PBEsol gives Mo3Rh2Cu3 [P-4m2, #115] a compression modulus of 238 GPa.
r2SCAN gives Ba2AlO3Br [P4/nmm, #129] an electron effective mass of 0.70 m_0.